| crystal | symmetry | case | method | remark | result |
|---|---|---|---|---|---|
| α-Mg2V2O7 | P21/c | Si on V's site, site 4e at 0.19 0.02 0.81 | r²SCAN with HSE06 band edges | further charges may be stable | E(0/-) - E_VBM 1.86 eV; E_CBM - E(0/-) 2.93 eV |
| SrCu2(BO3)2 (001) surface | I4/mcm, no. 140 | a half-occupied layer of Sr termination above Cu2B2O6 | r²SCAN | - | E_CBM − ESS (lowest unoccupied surface state) 0.18 eV; directionally averaged tensile surface stress -0.6 N/m |
| YCu4Au | F-43m | (110) surface, ending in 2 Cu over YCu2Au and, on the other side, ending in YCu2Au over 2 Cu | r²SCAN | - | mean specific surface energy 1.63 J/m²; directionally averaged mean tensile surface stress f 1.3 N/m |
| Cu2MgSiSe2S2 (001) surface | Fmm2, no. 42 | a half-occupied layer of Cu termination above 2 S and, on the other side, a half-occupied layer of Cu termination above 2 Se | r²SCAN | - | mean specific surface energy 0.39 J/m²; directionally averaged mean tensile surface stress f -0.1 N/m |
| α-quartz SiO2 | P3221 | P on Si's site next to interstitial F | HSE | F_i(+1) can rearrange into a lower defect; F_i can rearrange into a lower defect | Eb for p-type limit, EF = Ev (positive means attraction) -0.85 eV |
| Zn4(P2S6)3 | C2/m | interstitial H | DD-RSH-CAM | - | E(+/-) - E_VBM 2.17 eV; E_CBM - E(+/-) 1.35 eV |
| Lu6WO12 | R-3 | neutral O vacancy, site 18f at 0.03 0.18 0.89, O-rich | r²SCAN | - | formation enthalpy 6.09 eV |
| beta-Gd2B4O9 (100) surface | - | a half-occupied layer of B termination above O, from the bulk band edges | r²SCAN | - | electron affinity (EA) 1.89 eV |